Crystal & Case & Theory & Remark & Result \\
\hline
SiO$_2$ layer on the 4H-SiC(11$\bar{2}$0) surface & Si atom (bonded to 4 O at 1.61 to 1.62 Å; 3.6 Å from the defect's centre; 3.3 Å into the amorphous SiO2 from the interface) at interstitial C (charge 0; 4.7 Å into the amorphous SiO2 from the interface) in a stack & r²SCAN ΔSCF on HSE06 geometries & atoms' shifts narrowly missed their lab check; one small model of the interface; the frozen core made Si's shifts 12% too large in test molecules & core-level Si 2p binding-energy shift (relative to the same atom without the defect) 0.07 eV \\
amorphous In-Ga oxide (In:Ga = 1:1) & O atom (bonded to 4 In; 3.83 Å from the defect) at an O vacancy holding one H (charge -1; as H on metal; the missing O was bonded to 2 In and 1 Ga; nearest metals In at 1.8 Å, In at 2.1 Å, Ga at 2.1 Å, In at 3.7 Å and Ga at 3.7 Å) & LAK on r²SCAN geometries & such values missed their lab check; a learned potential made the glass; metals trap two of the electrons, and in HSE06 such forms are almost never as stable as charge +1 & quadrupole coupling C_Q of ¹⁷O -2.60 MHz \\